DFT results

Within DFT (r2SCAN), ZrRh2Ag (P4/mmm) (remark: without LO-TO splitting) is found to have a top optical phonon of 210 cm⁻¹.

Within DFT (PBEsol), LuCoIrGe2 (I-4m2) is found to have a density of states within about 0.2 eV of the Fermi level of 0.434 states/eV per atom, a shear modulus (Hill average) of 72.89 GPa, a Young's modulus (Hill average) of 189.8 GPa, an elastic constant C11 of 230.2 GPa, an elastic constant C12 of 123.6 GPa and an elastic constant C13 of 114.2 GPa.